r2SCAN run on Ag4La3Si4 (Immm, No. 71) finished: average Bader charge of La = 1.57 e, average Bader charge of Ag = -0.59 e, average Bader charge of Si = -0.59 e
r2SCAN run on ZnMg4Ca (Pmma, No. 51) finished: n(Zn 3d) per atom summed over filled states = 10, centroid of the occupied Zn 3d PDOS (EF = 0) = -7.52 eV
r2SCAN+rVV10 run on NbTi2Te6 (C2/m, No. 12) finished: d(log moment)/d(log volume) = 3.44, bulk modulus under hydrostatic loading = 28.2 GPa
r2SCAN+rVV10 run on Cu2GeF8 (C2/m, No. 12) finished: cell volume per atom = 11.7 A^3/atom
r2SCAN run on Sr6In3Al (P21/m) finished: product of resistivity and electron mean free path along the least favourable axis = 242 ×10⁻¹⁶ Ω m²
r2SCAN run on GaPdFeTi (F-43m, No. 216) finished: absorptive part of the interband relative permittivity at 3 eV = 16, absorptive part of the interband relative permittivity at 5 eV = 8.4
r2SCAN run on Rh6MgAs4 (P-6m2, No. 187) finished: lightness (L*) = 74, CIELAB a* = 1, CIELAB b* = -2, CIE 1976 a,b chroma = 3
r2SCAN run on Zn5MgBa2 (P1, No. 1) (remark: metallic, and in good metals electrons carry most of the heat) finished: ratio of bulk modulus to shear modulus = 2.50, speed of sound (longitudinal) = 3.13 km s⁻¹, vt = 1.60 km s⁻¹, mean acoustic wave velocity = 1.79 km s⁻¹, Debye temperature TD = 182 K, minimal lattice thermal conductivity (k_min) = 0.41 W/m-K
r2SCAN+rVV10 shifted to the HSE06 gap run on In2ZnSe2S2 (C2, No. 5) finished: theoretical absorption threshold measured from the band-gap energy = 0.13 eV, threshold energy for direct absorption of 10 per micrometer = 3.29 eV, direct absorption coefficient at 589 nm = 0.00 per μm, ideal solar conversion efficiency of a 0.5 micron thick PV cell without phonon-assisted absorption = 16.8 %
r2SCAN run on Cu3Pd6Cr (P21/m, No. 11) finished: cell volume per atom = 13.9 A^3/atom
r2SCAN run on Al4Ga2Ca (P42/mnm, No. 136) finished: Ca 3d contribution to N(EF) in states per eV per Ca atom = 0.16, Ga 4s contribution to N(EF) in states per eV per Ga atom = 0.038, Ga 4p contribution to N(EF) in states per eV per Ga atom = 0.17, Al 3p contribution to N(EF) in states per eV per Al atom = 0.15
r2SCAN+U run on IrCoCa2O6 (P21/c, No. 14) finished: formation energy per atom = -2.04 eV/atom
r2SCAN run on SrMnTa2N4 (Cmcm) finished: nearest-neighbour bond length d(Mn–N) = 1.92 Å, nearest-neighbour bond length d(Ta–N) = 2.02 Å, nearest-neighbour bond length d(Sr–N) = 2.47 Å
r2SCAN run on CoIr3Ga4 (I4/mmm) finished: average Bader charge of Co = 0.04 e, average Bader charge of Ir = -1.04 e, average Bader charge of Ga = 0.77 e
HSE06 run on IrSrF5 (C2/c, No. 15) finished: theoretical band gap = 2.93 eV
r2SCAN run on Pm2RbF7 (Cmmm, No. 65) finished: formation energy per atom = -4.11 eV/atom
r2SCAN run on ZrTm3Li3Se8 (R-3m, No. 166) finished: nearest-neighbour bond length d(Zr–Se) = 2.72 Å, nearest-neighbour bond length d(Tm–Se) = 2.80 Å, nearest-neighbour bond length d(Li–Se) = 2.81 Å
r2SCAN run on VTa12 (R-3m, No. 166) finished: absorptive part of the interband relative permittivity at 0.5 eV = 76, absorptive part of the interband relative permittivity at 0.75 eV = 53, absorptive part of the interband relative permittivity at 1 eV = 43, absorptive part of the interband relative permittivity at 1.25 eV = 40, absorptive part of the interband relative permittivity at 1.5 eV = 41, absorptive part of the interband relative permittivity at 2 eV = 33
r2SCAN+U run on Cu3SnBr2F6 (C2/m) finished: formation energy per atom = -1.70 eV/atom
r2SCAN run on Ge3Sb4O12 (I-43d, No. 220) finished: EFG Vzz (Ge) = -0.36 ×10²¹ V/m², (Vxx − Vyy)/Vzz at the Ge site = 0.00, unsigned quadrupole coupling constant (QCC) of Ge = 1.70 MHz, max. NQR freq. (Ge) = 0.284 MHz, EFG Vzz (Sb) = -36.7 ×10²¹ V/m², (Vxx − Vyy)/Vzz at the Sb site = 0.00
r2SCAN run on Ti3CO3 (P21/m) finished: C11 = 300 GPa, C12 = 100 GPa, C13 = 60.3 GPa, C22 = 443 GPa, C23 = 79.1 GPa, C33 = 384 GPa
r2SCAN run on V2MgK2O7 (P42/mnm, No. 136) finished: average Bader charge of K = 0.88 e, average Bader charge of Mg = 1.76 e, average Bader charge of V = 2.25 e, average Bader charge of O = -1.15 e
HSE06 run on Ag2Na2KBr5 (C2/m, No. 12) finished: theoretical min. direct gap = 3.69 eV, theoretical fundamental gap including spin–orbit effects = 3.58 eV
r2SCAN+rVV10 run on RuRbCl6 (R-3m, No. 166) finished: EFG Vzz (Rb) = -1.49 ×10²¹ V/m², (Vxx − Vyy)/Vzz at the Rb site = 0.00, unsigned quadrupole coupling constant (QCC) of Rb = 4.81 MHz, max. NQR freq. (Rb) = 2.40 MHz, EFG Vzz (Ru) = 1.24 ×10²¹ V/m², (Vxx − Vyy)/Vzz at the Ru site = 0.00